Computed values

Crystal, Space group, System, Theory, Remark, Result
amorphous In-Zn oxide (In:Zn = 5:1), -, "O atom (neighbours Zn at 1.98 Å (which has 4 O), In at 2.22 Å (5 O), In at 2.27 Å (6 O), In at 2.29 Å (5 O); 2.83 Å from the defect) at interstitial H (charge -1; as H on metal; nearest metals In at 1.7 Å, In at 2.5 Å, In at 3.1 Å, In at 3.3 Å and In at 3.4 Å)", r2SCAN meta-GGA, such values missed their lab check; a learned potential made the glass; usually not the lowest form at this charge; includes a lasting rearrangement of the glass, quadrupole coupling C_Q of ¹⁷O 3.80 MHz; field-gradient asymmetry η 0.32
(001) facet of SnF4, -, "reaction Sn(PEt3)* + 4 F* → Sn vacancy + SnF4(PEt3)(g) at a top Sn atom (originally bonded to 6 F), 1.65 nm² supercell", RPBE//r²SCAN+rVV10, not checked against measurements; a state may be metastable, desorption energy of the etch product 1.94 eV
cubic yttria, -, phosphorus replacing oxygen, r²SCAN with HSE06 band edges, a further charge may be stable; this method missed its lab check, highest stable charge 7 e
CHCHCCHCHCHCCH adsorbed on the Rh(100) surface, -, -, rev-vdW-DF2, -, shortest bond from adsorbate C to surface Rh 2.00 Å; longest C-C bond length within the adsorbate 1.46 Å
aluminum nitride (AlN), -, "scandium replacing aluminum adjacent to a nitrogen vacancy, charge 0, spin 1/2, about Cs symmetry, nucleus: N with 4 Al at 1.89 to 1.92 Å, 3.58 Å from the atom with the most spin, mean of 2 alike", r²SCAN on HSE06 geometries, -, quadrupole coupling eQVzz/h of ¹⁴N 0.46 MHz; net spin on the atom (in its Voronoi cell) 0.014 electrons
OsAl, "Pm-3m, no. 221", "K dissolved, element-rich limits at μi = μi(pure element) or where a vacancy formation energy reaches zero, other compounds neglected", RPBE on r²SCAN geometries, the same calculation in r2SCAN missed its lab check, "equilibrium activation energy of diffusion by Al vacancies, from its most stable site (Os-rich) 6.31 eV; equilibrium activation energy of diffusion by Al vacancies, from its most stable site (Al-rich) 8.48 eV"
InGaAs2, -, "struck As lattice atom, CuAu-ordered ZB, first shell 2 Ga and 2 In, 144 atoms per supercell, 0 K, recoil direction roughly 3° from [1-1-1], 66° off the closest bond, b = 2.3 Å from the As atom 3.7 Å downstream", r²SCAN molecular dynamics, not checked against measurements, "threshold displacement energy (for any lasting damage) 10.4 eV; threshold displacement energy (for a Frenkel pair, not necessarily of the struck atom) 10.4 eV"
bare wurtzite ZnO(10-10), -, "ordered monolayer of the phosphonic acid C11H25O4P (R-PO(OH)2 → RPO3H* + H*, R = 11-hydroxyundecyl, H* on a surface anion), coverage 3.98 molecules nm⁻², 2 per surface cell", rev-vdW-DF2, "this kind of calculation missed its lab check; such changes were mostly too negative; a proton has passed between the heads, so the equation gives their average form", "change in work function on coating (the step in the vacuum level, with no band bending) 0.77 eV"